Calculated properties

## reduced-density amorphous InGaZnO4 (ρ = 4.75 g cm⁻³), O atom (bonded to 1 In, 1 Ga and 1 Zn; to 1 In, 1 Ga and 2 Zn without the defect; 3.20 Å from the defect) at interstitial H (charge -1; as a hydroxyl; nearest metals In at 2.5 Å, Zn at 2.6 Å, In at 2.8 Å, Zn at 2.8 Å and Zn at 2.8 Å)
r²SCAN results
remark: such values missed their lab check; a learned potential made the glass; metals trap two of the electrons, and in HSE06 such forms are almost never as stable as charge +1; includes a lasting rearrangement of the glass; the sign means little, as η is near 1
quadrupole coupling C_Q of ¹⁷O: -4.93 MHz
field-gradient asymmetry η: 0.98